Computed values

C<sub>16</sub>H<sub>15</sub>BrN<sub>2</sub>S<sub>2</sub> [#2]; r2SCAN+rVV10; ΔE<sub>f</sub>: 0.00 eV atom⁻¹
AlGa<sub>2</sub>Nb [#139]; r2SCAN meta-GGA; ΔE<sub>f</sub>: -0.37 eV atom⁻¹